## low-density a-InGaZnO₄ (ρ = 5.53 g/cm³), O atom (bonded to 1 In, 1 Ga and 2 Zn; 3.03 Å from the defect) at an O vacancy (charge 0; the missing O was bonded to 2 In and 1 Ga; nearest metals In at 1.5 Å, Ga at 1.7 Å, In at 2.5 Å, Zn at 3.2 Å and In at 3.5 Å)
DFT-r2SCAN results
remark: such values missed their lab check; a learned potential made the glass
¹⁷O quadrupolar coupling constant C_Q: 3.00 MHz
asymmetry parameter η of the electric field gradient tensor: 0.65